transition-state theory on ωB97M-V//r2SCAN+rVV10 run on bare GaN(10-10), reaction N2H4 → NHNH2* + H* (dissociative adsorption), 0.99 nm² cell (remark: r2SCAN+rVV10 missed its lab check on barriers) finished: log10[k(100 °C)/s⁻¹], starting from the adsorbed state = 11.2, log10[k(200 °C)/s⁻¹], starting from the adsorbed state = 11.6, log10[k(300 °C)/s⁻¹], starting from the adsorbed state = 11.8, log10[k(400 °C)/s⁻¹], starting from the adsorbed state = 12.0
HSE06 ΔSCF on r2SCAN+rVV10 geometries run on AlN(0001), with OH on three in four of the top Al atoms and H2O on the rest, C atom (in C2H8N, which has no bond to the surface; bonded to 3 H and N; one of 2 alike) of reacted HNMe2 (turned into C2H8N (with H from the slab, with no bond to the surface)), coverage 1.00 per nm² (remark: not checked against measurements; the slab has an unscreened polarization field; the surface is metastable, as it has a lower form; other products may be lower) finished: ΔEB(C 1s) vs. C bonded to 3 H and N in gas-phase HNMe2 = 0.37 eV
PBEsol run on β-Si3N4(0001) covered with NH2 (6.0 nm⁻²) and NH (6.0 nm⁻²), band of the rock of CH2 bonded to C and Si (mixed with the rock of CH2 bonded to two C; one mode per cell) at the reacting site after the step N-H* + Si(nPr)(OMe)3 → N-Si(nPr)(OMe)2* + MeOH, A_cell = 1.5 nm² (remark: not checked against measurements; the product may have lower forms; rough, from few k-points) finished: IR intensity per cell summed over both in-plane directions = 40 km/mol
DD-PBE0 on HSE06 geometries run on diamond cubic Si (Fd-3m), Te substitutional paired with a B substitutional (TeSi–BSi), charge 0, spin 1/2, about Cs symmetry, nucleus: Te with 1 B at 2.40 Å and 3 Si at 2.64 to 2.66 Å, part of the defect, 2.66 Å from the atom with the most spin (remark: the cell is far too small for this state; sensitive to the k-mesh) finished: integrated spin magnetization in the atom's Voronoi volume = 0.019 electrons
DD-r2SCAN run on h-BN, C on the B site (CB), N↑ − N↓ equivalent to 1 μB at q = 0 and 0 μB at q = -1 (remark: such values missed their lab check) finished: E_abs for electron photoemission to the conduction band from q = -1 (vertical) = 1.64 eV, photon energy of vertical emission on hole capture at charge -1, if radiative = 5.09 eV
rev-vdW-DF2 run on Mo(CH3C(CH2)(CH3)N)((CH3)3CN)(N(CH3)2)2 adsorbed on Si-terminated Mo5Si3(110) (remark: this method missed its lab check) finished: reaction energy to form it from solid molybdenum and gaseous CH4, NH3 and H2 = 8.38 eV
PBEsol ΔSCF on r2SCAN+rVV10 geometries run on hydroxylated monoclinic HfO2(001) surface (7.6 bridging OH/nm²), surface Hf atom (bonded to 6 O, and to N of the adsorbate; 1.0 Å below the adsorbate-free surface's top heavy atom) beside reacted HfCp(NMe2)3 (turned into C11H24HfN3 (with H from the slab, on Hf and O)), coverage = 0.95/nm2 (remark: its lab check passed, but had no case like this; its calibration, in a metal, may not carry over; other products may be lower; less sure for a transition metal in a compound) finished: Hf 4f7/2 BE (vs. E_vac of the adsorbate-free surface, one-point calibration to experiment) = 21.17 eV
r2SCAN run on SiC (F-43m), V replacing Si at a full screw dislocation, Burgers vector 1/2⟨110⟩, line along ⟨110⟩, core structure: glide set, reconstructed with a double period, one defect per 12.3 Å of line (remark: not checked against measurements) finished: core-site defect level (+1/0) above bulk Ev = 0.74 eV, core-site defect level (0/-1) above bulk Ev = 1.64 eV, +1/0 charge-state transition energy in the bulk crystal, away from the dislocation, referenced to the bulk valence band edge = 1.07 eV
ωB97X-D3(BJ) run on protonolysis reaction TaF5(g) + CH3CH2OH(g) → Ta(CH3CH2O)F4(g) + HF(g) finished: Ta–F bond distance (reacting bond, first reactant) = 1.85 Å, BO_Mayer(Ta–F) of the reacting bond in reactant 1 = 1.07, Hirshfeld atomic charge on tantalum in reactant 1 = 1.04 e, H–O interatomic distance for the bond undergoing reaction in the second reactant = 0.96 Å, H–O Mayer bond order in the second reactant (reacting bond) = 0.98
PBEsol on r2SCAN geometries run on Nb2N (P-31m), vacancy-mediated migration of Ga, Nb sublattice, paired with V_Nb, rich limits at the elemental references or the onset of spontaneous vacancy formation, other compounds not considered (remark: the same calculation in r2SCAN missed its lab check; diffusion in real samples may be far faster) finished: activation energy of diffusion with equilibrium vacancies, Nb-rich = 5.99 eV, activation energy of diffusion with equilibrium vacancies, N-rich = 4.38 eV
r2SCAN run on amorphous In-Ga-Zn oxide (In:Ga:Zn = 5:1:6), In atom (bonded to 5 O and 1 H; to 6 O without the defect; 2.01 Å from the defect) at an O vacancy holding one H (charge +1; as H on metal; the missing O was bonded to 3 In; nearest metals In at 2.1 Å, In at 2.3 Å, In at 2.5 Å, Zn at 3.4 Å and In at 3.5 Å) (remark: not checked against measurements; a learned potential made the glass; without the cell's charged background, about 0.2 eV higher per unit of positive charge; with the core hole its sign may differ) finished: initial-state contribution to the In 1s binding energy shift from the average over In atoms in the defect-free film = 0.16 eV, initial-state indium 1s core-electron binding energy minus that of the same atom without the defect = 0.72 eV
harmonic transition-state theory on optB88-vdW//rev-vdW-DF2 run on the reaction Al(N(CH3)2)3* + ZrBr4* → Al(N(CH3)2)3Br* + ZrBr3* on Al-terminated D023-ZrAl3(110) (remark: the same calculation in rev-vdW-DF2 missed its lab check on barriers) finished: base-10 logarithm of the per-site forward rate constant in s⁻¹ at 200 °C and unit coverages = -0.4, base-10 logarithm of the per-site forward rate constant in s⁻¹ at 300 °C and unit coverages = 2.0, base-10 logarithm of the per-site forward rate constant in s⁻¹ at 400 °C and unit coverages = 3.7, log10 kb (s⁻¹ per site, unit coverages) at 300 °C = 9.7